Computed values

Task: estimate the r2SCAN ΔSCF on r2SCAN+rVV10 geometries result for a surface Ni atom (bonded to 5 Si, and to I of the adsorbate; 0.3 Å above the adsorbate-free surface's top heavy atom) beside intact adsorbed HI on NiSi(010) (clean surface, Pnma indexing, b = shortest axis) (adsorbate coverage of 0.89 per nm²) (remark: its lab check passed, but had no case like this; the thin slab distorts; the surface is metastable, as it has a lower form; at best metastable, as a reacted form is lower).
Answer: ΔBE(Ni 2p3/2) vs. the substrate peak -0.99 eV, initial-state Ni 2p3/2 chemical shift referenced to the substrate signal -0.92 eV and Ni 2p3/2 final-state shift vs. the substrate line -0.07 eV